When a Ge_In center (site 1 of 2) in magnesium indium selenide (MgIn2Se4) (No. 82) (on 1 of 10 sublattice sites) is calculated with PBEsol, the substitution energy E_sub is 1.41 eV.

When Zn3Se2S (I-4m2) is calculated with PET-MAD-S 1.6 (machine-learned potential), the G_Hill is 31.51 GPa, the isotropic Young's modulus in the Voigt–Reuss–Hill (VRH) scheme is 81.42 GPa, the Voigt-Reuss-Hill Poisson ratio ν_VRH is 0.292, the longitudinal sound velocity vl (polycrystalline) is 4.661 km s⁻¹, the transverse elastic wave velocity in the polycrystal is 2.526 km s⁻¹ and the ΘD (elastic) is 301.1 K.

We ran r²SCAN+rVV10 on NbW2S4Te2 (No. 8) and found that its unit-cell parameter a is 16.18 Å, its b-axis lattice constant is 3.360 Å, its lattice constant c is 7.528 Å, its theoretical density is 7.416 g/cm3, its nearest-neighbor distance averaged over all atoms is 2.486 Å and its β (conventional cell) is 112.5 °.

When the (110) surface of MgRhCuSn (F-43m) (11.1 Å film) is calculated with BEEF-vdW (remark: doubtful: it includes the strain energy of another functional's geometry), the surface formation energy is 0.92 J/m².

We ran LDA on a neutral H_i center in La3AlO (No. 221) (40-site supercell, all Δμ = 0 relative to the elemental phases) (remark: doubtful: it includes the strain energy of another functional's geometry) and found that its defect formation energy is -0.47 eV.

When RuPt5Ag4Cu4 (P1) is calculated with optB88-vdW, the N(E) within ~0.4 eV of EF is 0.624 states/eV per atom.

We ran LAK on a neutral Vac_Sb center (3-fold site) in kagome metal potassium vanadium antimonide (27 atoms per supercell) and found that its N(E) within ~0.4 eV of EF is 0.371 states/eV per atom.

We ran r2SCAN on ZrAuGe2 (No. 12) and found that its unit-cell parameter a is 5.534 Å, its b-axis lattice constant is 5.535 Å and its lattice constant c is 9.859 Å.

We ran HSE06 on PtIrCu2Al6 (No. 8) and found that its N(E) within ~0.4 eV of EF is 0.168 states/eV per atom.

When Ti2Cu3Al (P63/mmc) is calculated with EAM (force field) (remark: without LO-TO splitting), the highest phonon wavenumber at q = 0 (without LO–TO splitting) is 386 1/cm.

We ran HISS on a neutral V_Ir center in Mo6IrCu (No. 200) (32 atoms per supercell) and found that its N(E) within ~0.4 eV of EF is 0.720 states/eV per atom.

When Cs4Mg2Pb2As3P (No. 42) is calculated with HSE06 (remark: doubtful: it includes the strain energy of another functional's geometry), the E_mix (ref. Cs2MgPbP2 and Cs2MgPbAs2, both P-4m2) is 1.210 meV per atom.

We ran PBEsol on a neutral Ba vacancy in BaCaCdSb2 (Cmc21) (30-atom cell, from the pure elements) and found that its defect formation energy is 3.92 eV.

We ran SevenNet-l3i5 (machine-learned potential) on PdCu5 (Cmmm) and found that its E_f is -0.07 eV/atom.

When a C_O center in Nb6O (No. 12) (on 1 of 4 sublattice sites) is calculated with r2SCAN, the unit-cell parameter a is 4.904 Å, the b-axis lattice constant is 9.657 Å, the lattice constant c is 4.904 Å, the ⟨d⟩ from the doped site to its 6 NNs is 2.184 Å and the relative change in mean atomic volume is 0.351 %.

We ran HISS on a thin (101)-oriented layer of Sc2ZrGa2 (about 12 Å thick, orientation given in the ordered crystal's axes, with aluminum in place of the outermost gallium) and found that its theoretical electronic band gap is 0.00 eV.

We ran PET-OMat-S+D3(BJ) (machine-learned potential) on gadolinium disulfide (GdS2) (No. 14) and found that its cell volume per atom is 19.9 A^3/atom.

When Co2Sb2TeS (No. 4) is calculated with OFR2 (remark: doubtful: the average over energy may be far from the value at the Fermi level itself, and can even change the other way), the N(E) within ~0.4 eV of EF is 0.293 states/eV per atom.

When the La4Cu2O (1 0 0) surface (No. 139) (d_slab = 4.9 Å) is calculated with BLYP (remark: doubtful: it includes the strain energy of another functional's geometry), the surface formation energy is 0.70 J/m².

We ran DD-RSH-CAM on a N_S center (8-fold site) in Rb6HgS4 (No. 186) (on 1 of 16 sublattice sites) and found that its theoretical widest gap in the density of states around EF is 3.031 eV, its theoretical occupied-unoccupied gap is 3.031 eV, its net spin magnetic moment per cell is 1 Bohr magnetons and its maximum local spin moment is 0.678 Bohr magnetons.

We ran HSE03 on a sheet of V2Sn3S10 (C2/m) (2 layers) (remark: doubtful: the cells may be in different spin or electronic states, so their differences needn't come from the stated change) and found that its CBM depth below vacuum is 6.26 eV.

When a neutral Vac_V center (next to 6 Mo, 4 Nb and 4 V) in Nb2V5Mo5 (No. 12) (36 atoms per supercell) is calculated with r2SCAN, the N(E) within ~0.4 eV of EF is 0.951 states/eV per atom.

When the MoRu6Al5 (0 0 1) surface (No. 71) (d_slab = 6.3 Å) is calculated with HSE06, the N(E) within ~0.2 eV of EF is 0.387 states/eV per atom.

We ran optPBE-vdW on the Nb2GaN (10-10) surface (No. 194) (d_slab = 10.8 Å) and found that its theoretical electronic band gap is 0.00 eV.